First-principles data

Task: estimate the HSE06 + transition-state theory with a kT/h prefactor result for a Si dangling bond (backed by two Si and one O) near the interface of Al2O3 on Si(001) (0.6 Å into the Si from interface 1, the upper (001) face of Si against Al2O3, total charge 0, reaction: Si-H → bare Si + H on a nearby anion) (remark: one path at one site in one model; this method missed its lab check).
Answer: lg(k_f/s⁻¹), ZPE-corrected, at 125 °C -11.1 and lg(k_f/s⁻¹), ZPE-corrected, at 400 °C -1.1

Q: What does RPBE + transition-state theory with a kT/h prefactor give for a regular C–C bond in the near-interface region of SiO2-covered 4H-SiC polar surfaces (structural model 4) (1.1 Å into the 4H-SiC from interface 1, the Si face, (0001), of 4H-SiC against SiO2, total charge 0, reaction: C-C + H2O → C-OH + H-C) (remark: one path at one site in one model; not checked against measurements)?
A: The lg(k_f/s⁻¹), ZPE-corrected, at 125 °C is -27.9, the lg(k_f/s⁻¹), ZPE-corrected, at 400 °C is -11.0, the zero-point-corrected log10 of the reverse reaction rate in s⁻¹ at 125 °C is -10.8 and the zero-point-corrected log10 of the reverse reaction rate in s⁻¹ at 400 °C is -0.9.

Task: estimate the HISS + transition-state theory with a kT/h prefactor result for a Ge dangling bond back-bonded to three Ge atoms near the GeO2/Ge(001) interface (1.5 Å into the Ge from interface 2, total charge 0, reaction: Ge• + HF → Ge-F + H) (remark: one path at one site in one model; the released atom ends up bonded, not free; not checked against measurements).
Answer: lg(k_f/s⁻¹), ZPE-corrected, at 125 °C -7.3, lg(k_f/s⁻¹), ZPE-corrected, at 400 °C 1.2, zero-point-corrected log10 of the reverse reaction rate in s⁻¹ at 125 °C 6.5 and zero-point-corrected log10 of the reverse reaction rate in s⁻¹ at 400 °C 9.4